First-principles data

Calculations on C_{N} (site 2 of 3) in Hf5TiN6 [P-3m1] (with 16.7% carbon) with DFT (PBE) yield a density of states within about 0.4 eV of the Fermi level of 0.302 states/eV per atom.
Calculations on Zr4SiN3 [P2/m] with DFT (r2SCAN) yield a density of states within about 0.4 eV of the Fermi level of 0.393 states/eV per atom.
Calculations on a neutral Ti vacancy in TiNb2TaC4 [P2/m] (32-atom cell) with DFT (PBEsol) yield a density of states within about 0.4 eV of the Fermi level of 0.291 states/eV per atom.
With rev-vdW-DF2, we obtain for TiMoTe4 [P-6m2] a density of states within about 0.4 eV of the Fermi level of 0.429 states/eV per atom.
Calculations on Sc4Fe3CoRh4 [P2/m] with DFT (LDA) yield a density of states within about 0.4 eV of the Fermi level of 0.950 states/eV per atom, a spin polarisation near the Fermi level of -17.24 % and a largest spin moment on one atom of 2.231 μB.
With DFT (PBEsol), we obtain for V_{S}⁰ (site 4 of 4) in TaW3S8 [Pmm2] (periodic cell with 24 atoms) a density of states within about 0.4 eV of the Fermi level of 0.166 states/eV per atom.
With DFT (r2SCAN), we obtain for MnP-type NiSi [Pnma] a density of states within about 0.4 eV of the Fermi level of 0.275 states/eV per atom.
With DFT (LDA), we obtain for AlW2Mo3 [Pm] a density of states within about 0.4 eV of the Fermi level of 0.560 states/eV per atom.
Calculations on Sr2TiRuO6 [I4/m] with DFT (PBEsol) yield a density of states within about 0.4 eV of the Fermi level of 0.303 states/eV per atom, a spin polarisation near the Fermi level of -42.87 % and a largest spin moment on one atom of 1.288 μB.
Calculations on HfZr4TiN6 [Cm] with DFT (r2SCAN) yield a density of states within about 0.4 eV of the Fermi level of 0.282 states/eV per atom.
Calculations on Au_{Ag}⁰ (next to 8 Ag, 2 Au and 2 Sn) in AuAg9InSn [P4mm] (periodic cell with 24 atoms) with DFT (PBEsol) yield a density of states within about 0.4 eV of the Fermi level of 0.289 states/eV per atom.
Calculations on CaBe2Ge2 [Cmme] with revPBE yield a density of states within about 0.4 eV of the Fermi level of 0.147 states/eV per atom.
Calculations on P_{O} in Hf6O [P-31c] (1/6 substitution) with r²SCAN+rVV10 yield a density of states within about 0.4 eV of the Fermi level of 0.524 states/eV per atom.
Calculations on Se_{Bi} (next to 3 Ga and 1 In) in InGaBi2 [R3m] (with 25% selenium) with DFT (LDA) yield a density of states within about 0.4 eV of the Fermi level of 0.243 states/eV per atom.
Calculations on Ti_{W} in W2C [P-31m] (with 16.7% titanium) with DFT (PBE) yield a density of states within about 0.4 eV of the Fermi level of 0.444 states/eV per atom.
Calculations on Sc3CuRu2 [P-3m1] with DFT (PBE) yield a density of states within about 0.4 eV of the Fermi level of 0.521 states/eV per atom, a shear modulus (Hill average) of 53.99 GPa, a Young's modulus (Hill average) of 141.6 GPa, a highest zone-centre vibration of the computed cell of 255.5 cm⁻¹, a Drude plasma energy (mean over directions) of 3.558 eV and a Drude plasma energy (in the basal plane) of 3.614 eV.